Calculated properties

With LDA, we obtain for Nb2CoPtGe2 [Pmc21] (remark: doubtful: it includes the strain energy of another functional's geometry) an energy of mixing from NbCoGe and NbPtGe in the Pnma structure of -4.361 meV/atom.